Calculated properties

crystal, case, method, remark, result
the reaction cyclo[CH2CH2CH2CH2CH2CH]* → cyclo[CH2CH2CH2CH2CHCH]* + H* on Si-terminated Mo5Si3(110), -, harmonic transition-state theory on RPBE//rev-vdW-DF2, "the barrier may be too low, as DFT didn't follow the whole path", "log10 k_fwd (s⁻¹) at 200 °C -1.1; log10 k_fwd (s⁻¹) at 300 °C 1.3; log10 k_fwd (s⁻¹) at 400 °C 3.0; common logarithm of the rate constant of the back reaction in s⁻¹ per site, at 300 °C and unit coverages 0.6"
a-Ga2O3, "Ga atom (bonded to 5 O; 2.87 Å from the defect) at an O vacancy holding one H (charge +1; as H on metal; the missing O was bonded to 3 Ga; nearest metals Ga at 1.7 Å, Ga at 1.9 Å, Ga at 2.8 Å, Ga at 2.9 Å and Ga at 3.2 Å)", DFT-r2SCAN, such values missed their lab check; a learned potential made the glass, C_Q (e²qQ/h) of ⁷¹Ga -16.6 MHz; quadrupolar asymmetry parameter ηQ 0.49
added fluorine atom in amorphous Ru70Ta30, "in one cell, at the most stable site, with nearby atoms Ta 2.22, Ta 2.28, Ta 2.29, Ta 2.29, Ru 2.41 Å away, without zero-point energy", RPBE on rescaled r²SCAN geometries, "not checked against measurements; a most stable site has a host atom moved to another place, and a lower one may have been missed; a learned potential made the glass", "solution energy Es per dissolved atom at the energetically preferred site, from F2 gas -1.48 eV"
homogeneous gas-phase reaction in which SiH(CH3)2(N(CH3)2) exchanges a ligand with BH3 to yield SiH2(CH3)(N(CH3)2) and BH2CH3, -, ωB97X-D3(BJ), -, new Si–H bond length in the first product 1.49 Å; MBO(Si–H) for the new bond in the first product 0.95; first product's Hirshfeld charge on silicon 0.36 e; length of the newly formed B–C bond in the second product 1.56 Å; Mayer bond order of the new B-C bond in the second product 1.16; partial atomic charge of boron in the second product (Hirshfeld method) 0.18 e